Simulation summary

| Compound | Space group | Case | Theory | Remark | Result |
|---|---|---|---|---|---|
| KCuSe | P4/nmm | - | DFT-r2SCAN | doubtful | harmonic average of the effective mass of holes over crystal directions 0.504 m0 |
| Ag$_2$ZnSiTe$_4$ | I-4 | - | optB88-vdW+U | - | harmonic average of the effective mass of holes over crystal directions 0.147 m0 |
| Nb$_2$MoO$_8$ | Cmm2 | - | GLLB-SC | - | harmonic average of the effective mass of holes over crystal directions 2.697 m0 |
| Ba$_2$Bi$_2$O$_7$ | C2/m | - | DFT-r2SCAN | doubtful | harmonic average of the effective mass of holes over crystal directions 2.386 m0 |
| Rb$_2$CaMgSb$_2$ | Ima2 | - | DFT-r2SCAN | doubtful | harmonic average of the effective mass of holes over crystal directions 1.540 m0 |
| ordered In$_{0.4}$Ga$_{0.6}$P | Imm2 | -0.8% biaxial strain in the (100) plane | r²SCAN+D4 | - | harmonic average of the effective mass of holes over crystal directions 0.224 m0; energy relative to the unstrained structure 1.546 meV per atom; ⟨σ$_∥$⟩ (tension positive) -1.415 GPa |
| BaMgTe2 | P4/mmm | - | SCAN | doubtful: the gap is so narrow that the bands may be inverted | harmonic average of the effective mass of holes over crystal directions 0.255 m0 |
| chalcopyrite ZnSiAs2 | I-42d | +1.2% uniaxial strain along [001] | DFT-PBEsol | - | harmonic average of the effective mass of holes over crystal directions 0.170 m0; energy relative to the unstrained structure 0.716 meV per atom; σ$_{uniaxial}$ (tensile > 0) 0.942 GPa |
| SrAg$_2$SiO$_3$Se | P1 | - | DFT-PBEsol | doubtful: it relaxed to a cell whose proportions differ from the given one's by over 8% | harmonic average of the effective mass of holes over crystal directions 0.710 m0 |
| fcc Xe | Fm-3m | - | rVV10 | doubtful | harmonic average of the effective mass of holes over crystal directions 1.111 m0 |
| BaHfTa$_2$O$_8$ | P-3m1 | - | DFT-PBEsol | - | harmonic average of the effective mass of holes over crystal directions 2.951 m0; G$_{VRH}$ 23.12 GPa; E$_{Hill}$ 62.20 GPa; elastic modulus C$_{11}$ 118.8 GPa; elastic modulus C$_{12}$ 73.98 GPa |
| HfPtO$_4$ | I4$_1$md | - | TM | - | harmonic average of the effective mass of holes over crystal directions 1.596 m0 |
| RhC$_6$N$_6$H$_3$ | P-31m | +2.4% biaxial strain in the (0001) plane, other dimensions held | rVV10 | doubtful | harmonic average of the effective mass of holes over crystal directions 2.926 m0 |
| ordered Fr$_2$KI$_{0.5}$Cl$_{2.5}$ | P-3m1 | at 2 GPa | DFT-PBEsol | - | harmonic average of the effective mass of holes over crystal directions 1.465 m0 |
| tin monoxide | Pmn2$_1$ | -1.5% biaxial strain in the (100) plane, other dimensions held | TASK | - | harmonic average of the effective mass of holes over crystal directions 0.747 m0 |
| mercury tetraborate | Cmcm | - | DFT-PBEsol | - | harmonic average of the effective mass of holes over crystal directions 1.678 m0; G$_{VRH}$ 102.5 GPa; E$_{Hill}$ 264.7 GPa; Poisson's ratio (Voigt–Reuss–Hill average) 0.291; longitudinal acoustic velocity (polycrystalline average) 7.687 km/s |